crystal	case	method	remark	result
OH-terminated amorphous SiO2 (4.1 OH nm⁻²)	reaction O-[C3H9Si]* + AlMe2(OiPr) → O-AlMe(OiPr)* + [C3H9Si]Me (AlMe2(OiPr) = isopropoxodimethylaluminium) at a full inhibitor layer of (dimethylamino)trimethylsilane (bound by SiMe3(NMe2) + H* → SiC3H9* + C2H7N; 2.8 per nm²), cell footprint 1.45 nm²	HSE06-D3(BJ)//r2SCAN+rVV10	not checked against measurements; one patch of a glass that a learned potential made; the slab has a lower form	transition-state energy (relative to the separated reactants) 1.02 eV; activation barrier (from the adsorbed state) 1.72 eV; reaction energy (from the separated reactants to the adsorbed products) -1.09 eV; reaction energy (from the separated reactants to the separated products) -0.55 eV
bare Ru(0001)	reaction HfCl4 → HfCl3* + Cl* at a full inhibitor layer of 3-hexyne (bound by hexyne → C6H9* + ½ H2; 3.2 per nm²), less one molecule per cell,, 1.57 nm² cell	r2SCAN+rVV10	not checked against measurements; the top may be a constrained point on the way into the layer	transition-state energy (relative to the separated reactants) -0.39 eV; shift of the transition-state energy by the inhibitor (inhibited less uninhibited surface, each at its best site) 2.43 eV
OH-terminated amorphous Al2O3 (7.2 OH nm⁻²)	reaction [C2H5O]* + Mo(PhEt)2 → [C2H5O]Mo(PhEt)* + PhEt (Mo(PhEt)2 = bis(ethylbenzene)molybdenum) at a full inhibitor layer of ethanol (bound by EtOH + OH* → C2H5O* + H2O; 5.4 per nm²), cell footprint 1.11 nm²	optB88-vdW//r2SCAN+rVV10	not checked against measurements; an unconfirmed saddle; one patch of a glass that a learned potential made; the slab has a lower form	transition-state energy (relative to the separated reactants) 1.76 eV
OH-terminated amorphous HfO2 (6.7 OH nm⁻²)	reaction Ru(tmm)(CO)3 → Ru(tmm)(CO)2* + CO (Ru(tmm)(CO)3 = tricarbonyl(trimethylenemethane)ruthenium) at a full inhibitor layer of aniline (bound by aniline + OH* → C6H6N* + H2O; 4.2 per nm²), cell footprint 1.19 nm²	rev-vdW-DF2//r2SCAN+rVV10	not checked against measurements; a surface atom is drawn up, over an unknown barrier; from a constrained structure, not a true saddle; one patch of a glass that a learned potential made	transition-state energy (relative to the separated reactants) 3.12 eV; activation barrier (from the adsorbed state) 3.55 eV; shift of the transition-state energy by the inhibitor (inhibited less uninhibited surface, each at its best site) 2.23 eV
bare tungsten(110)	reaction Mo(cht)(CO)3 → C10H7MoO3* + H* (by C-H scission; Mo(cht)(CO)3 = tricarbonyl(cycloheptatriene)molybdenum) at a full inhibitor layer of acetylacetone (enol) (bound by Hacac → C5H7O2* + ½ H2; 2.7 per nm²), cell footprint 1.48 nm²	r2SCAN+rVV10	not checked against measurements	transition-state energy (relative to the separated reactants) 2.28 eV; activation barrier (from the adsorbed state) 2.94 eV; shift of the transition-state energy by the inhibitor (inhibited less uninhibited surface, each at its best site) 8.40 eV
a-Si3N4 with 4.3 NH2/nm² and 4.3 NH/nm²	reaction N-H* + Ru(EtCp)2 → N-Ru(EtCp)* + EtCpH (Ru(EtCp)2 = bis(ethylcyclopentadienyl)ruthenium) at a full inhibitor layer of HCOOH (bound by HCOOH + NH2* → CHO2* + NH3; 4.3 per nm²), less one molecule per cell,, cell footprint 1.16 nm²	r2SCAN+rVV10	not checked against measurements; an unconfirmed saddle; its edge-sharing tetrahedra may be unusually reactive; one patch of a glass that a learned potential made; the slab has a lower form	transition-state energy (relative to the separated reactants) 1.94 eV; shift of the transition-state energy by the inhibitor (inhibited less uninhibited surface, each at its best site) 0.33 eV
bare copper(111)	reaction AlMe2(OiPr) → C5H12AlO* + H* (by C-H scission; AlMe2(OiPr) = isopropoxodimethylaluminium) at a full inhibitor layer of acetylacetone (enol) (bound by Hacac → C5H7O2* + ½ H2; 2.7 per nm²), cell footprint 1.48 nm²	optB88-vdW//r2SCAN+rVV10	not checked against measurements; the inhibitors move aside, over an unknown barrier	transition-state energy (relative to the separated reactants) 0.83 eV; activation barrier (from the adsorbed state) 2.23 eV; shift of the transition-state energy by the inhibitor (inhibited less uninhibited surface, each at its best site) 1.26 eV; reaction energy (from the separated reactants to the adsorbed products) -0.99 eV
bare molybdenum(110)	reaction Mo(MeCp)(CO)2(NO) → O* + C8H7MoNO2* (Mo(MeCp)(CO)2(NO) = dicarbonyl(methylcyclopentadienyl)(nitrosyl)molybdenum) at a full inhibitor layer of acetic acid (bound by AcOH → C2H3O* + O* + ½ H2; 3.9 per nm²), cell footprint 1.54 nm²	optB88-vdW//r2SCAN+rVV10	not checked against measurements; from a constrained structure, not a true saddle	transition-state energy (relative to the separated reactants) -1.67 eV; shift of the transition-state energy by the inhibitor (inhibited less uninhibited surface, each at its best site) 4.32 eV